PET-OMat-S (machine-learned potential) run on CdZn3SSe3 (space group Cm) finished: B0 = 55 GPa
PET-OMAD-S (machine-learned potential) run on Sc3AlN4 (space group Cmmm) finished: Hill shear modulus = 156.1 GPa, aggregate Young's modulus Y (VRH) = 375.5 GPa, Voigt-Reuss-Hill Poisson ratio ν_VRH = 0.203, longitudinal sound velocity vl (polycrystalline) = 9.852 km s⁻¹, polycrystalline transverse sound velocity = 6.015 km s⁻¹, Debye temperature derived from elastic moduli = 903.6 K